Calculated properties

Q: What does DD-RSH-CAM give for sulfur-site carbon in cubic ordered ZnSe₀.₂₅S₀.₇₅ (P4̄3m) (atomically ordered alloy)?
A: The transition level ε(2+/3+) measured from the VBM is 0.64 eV, the transition level ε(2+/3+) measured down from the CBM is 3.07 eV, the transition level ε(0/2+) measured from the VBM is 0.69 eV, the transition level ε(0/2+) measured down from the CBM is 3.01 eV, the transition level ε(-/0) measured from the VBM is 1.49 eV and the transition level ε(-/0) measured down from the CBM is 2.22 eV.